{"formula": "SnS2", "sg": "#7", "xc": "derived from a calculation of effective masses (r2SCAN on HSE06+D3's structure, without spin-orbit coupling)", "smallest hole effective mass mh* parallel to the layers from r2SCAN [mₑ]": 0.62, "in-plane m*h,max/m*h,min (r2SCAN)": 80.7}